Simulation summary

Task: estimate the DFT (r2SCAN) result for Y2IrGa2 (C2/m).
Answer: average Bader volume of Y 16.5 Å3, average Bader volume of Ir 27.4 Å3 and average Bader volume of Ga 22.6 Å3